We ran DFT-r2SCAN on Ti3Hg [Pm-3m] and found that its density of states N(E) averaged over approximately EF ± 0.2 eV is 1.128 states/eV per atom and its ⟨vF⟩ is 2.449 10⁵ m/s. We ran PBE+D4 on BiSe [Fm-3m] (at 2 GPa) and found that its density of states N(E) averaged over approximately EF ± 0.2 eV is 0.709 states/eV per atom and its ⟨vF⟩ is 10.15 10⁵ m/s. We ran DFT-PBE on RuCoGeSi [P21] (with the lattice vectors of CoNiGeSi) and found that its density of states N(E) averaged over approximately EF ± 0.2 eV is 0.530 states/eV per atom and its largest on-site spin moment is 0.645 μB. When Ni3Al4 [C2/m] (-1% uniaxial strain along [010]) is calculated with DFT-PBEsol, the density of states N(E) averaged over approximately EF ± 0.2 eV is 0.491 states/eV per atom, the E_strain is 0.289 meV atom⁻¹ and the applied uniaxial stress (σ > 0 for tension) is -0.815 GPa.